First-principles data

formula; system; method; remark; result
gas-phase formation of RhClF₅ and AlCl₂F from RhF₆ and AlCl₃ via ligand exchange; -; ωB97M-V//ωB97X-D3(BJ); "not checked against measurements; a lower saddle may exist"; transition-state enthalpy at 298 K (relative to the separated reactants, quartet path, step 2 of 2) -166.6 kJ/mol
gaseous dmap; name: 1-dimethylamino-2-propoxyl radical; PBE0-D3(BJ)//ωB97X-D3(BJ); not checked against measurements; "vertical ionization energy 7.95 eV; adiabatic ionisation energy to the rearranged cation 4.97 eV; EA_v 1.36 eV; negative-ion vertical detachment energy 1.93 eV"
electron-induced dipolar dissociation of gaseous H₃PO₄ into PO(OH)₂⁺ and OH⁻; parent molecule: phosphoric acid; r²SCAN-D4//ωB97X-D3(BJ); not checked against measurements; thermochemical threshold at 0 K 11.45 eV
atomic H adsorbed on Al-terminated θ-CuAl2(001) precovered with 2.7 (Cp) per nm²; in-plane cell area 1.83 nm²; rev-vdW-DF2; -; shortest H-Al distance (adsorbate H, surface Al) 1.75 Å